1. 4H-carborundum [P6₃mc, No. 186], Te atom occupying a C lattice site, neutral defect on a quasi-cubic C site of the 4H lattice: r²SCAN + T-matrix (remark: not checked against measurements) resonant phonon-scattering frequency 4.0 THz